* monoclinic ZrO$_2$ (P21/c) alloyed with Y and Nb at 6.25% and 6.25% of the metal sites, respectively, clamped to the polar phase's (001) plane at 0% biaxial strain, in its own lowest orientation, one quasi-random Zr28Y2Nb2O64 cell: r2SCAN+rVV10 Born effective charge Z* of Y (average) 4.00 e, Born effective charge Z* of Zr (average) 5.32 e, Born effective charge Z* of Nb (average) 6.29 e, Born effective charge Z* of O (average) -2.65 e
* monoclinic Hf$_{0.5}$Zr$_{0.5}$O$_2$, space group P21/c, doped with yttrium (12.5% of cation sites) and containing 3.12% compensating oxygen vacancies, clamped to the polar phase's (001) plane at +2% biaxial strain, in its own lowest orientation, one quasi-random Hf14Zr14Y4O62 cell: r2SCAN+rVV10 Born effective charge Z* of Y (average) 3.93 e, Born effective charge Z* of Hf (average) 5.11 e, Born effective charge Z* of Zr (average) 5.18 e, Born effective charge Z* of O (average) -2.58 e
* Y,Ce-codoped polar orthorhombic (Pca2_1) ZrO$_2$ with Y on 12.5% and Ce on 6.25% of the cation sites and compensating vacancies on 3.12% of the O sites, stress-free, one quasi-random Zr26Y4Ce2O62 cell: r2SCAN+rVV10 (remark: the polar phase is strongly distorted) Born effective charge Z* of Y (average) 3.99 e, Born effective charge Z* of Zr (average) 5.35 e, Born effective charge Z* of Ce (average) 5.27 e, Born effective charge Z* of O (average) -2.67 e
* tetragonal (P42/nmc) ZrO2 with Y on 12.5% of the cation sites, Ge on 6.25% of the cation sites and compensating vacancies on 3.12% of the O sites, stress-free, one quasi-random Zr26Y4Ge2O62 cell: r2SCAN+rVV10 Born effective charge Z* of Y (average) 3.97 e, Born effective charge Z* of Zr (average) 5.37 e, Born effective charge Z* of Ge (average) 3.87 e, Born effective charge Z* of O (average) -2.63 e
* ZrO$_2$ (polar orthorhombic, No. 29) doped with Y and Ta on 6.25% and 6.25% of the cation sites respectively, (001) film at 0% biaxial strain, one quasi-random Zr28Y2Ta2O64 cell: r2SCAN+rVV10 Born effective charge Z* of Y (average) 4.03 e, Born effective charge Z* of Zr (average) 5.38 e, Born effective charge Z* of Ta (average) 6.28 e, Born effective charge Z* of O (average) -2.68 e
* tetragonal (P42/nmc) ZrO2 with Y on 6.25% of the cation sites and compensating vacancies on 1.56% of the O sites, clamped to the polar phase's (001) plane at 0% biaxial strain, in its own lowest orientation, one quasi-random Zr30Y2O63 cell: r2SCAN+rVV10 Born effective charge Z* of Y (average) 3.99 e, Born effective charge Z* of Zr (average) 5.39 e, Born effective charge Z* of O (average) -2.69 e